Calculated properties

SrCa4O5 (C2/m), (010) surface, 6.8 Å film by PBEsol -> calculated band gap 2.3 eV
B20 nickel monosilicide, Ge at the Si position, 1 in 16 by PET-MAD-S 1.6 (machine-learned potential) -> substitution energy 0.7 eV